{"formula": "Co(acac)2 adsorbed on Co(0001)", "case": "acac: acetylacetonate", "xc": "detailed balance with unit sticking on rev-vdW-DF2", "remark": "this method missed its lab check on binding energies", "log10(k_des/s⁻¹) at 200 °C": -6.7, "log10(k_des/s⁻¹) at 300 °C": -1.8, "log10(k_des/s⁻¹) at 400 °C": 1.6}
{"formula": "hydroxylated α-Al2O3(0001) surface with 15.3 bridging OH groups per nm²", "case": "gain peak (mostly the O-H stretch of hydrogen-bonded OH bonded to two Al) in the infrared difference spectrum (after less before, reacting groups only, field normal to the surface, 20 cm-1 line width) of the step O-MoF5* + H2O → O-MoF4(OH)* + HF (earlier: MoF6 binds at O-H and loses F as HF), in-plane cell area of 1.4 nm²", "xc": "r²SCAN+rVV10", "remark": "such values missed their lab check in r2SCAN+rVV10; the product may have lower forms", "band position (harmonic approximation) [cm-1]": 3746}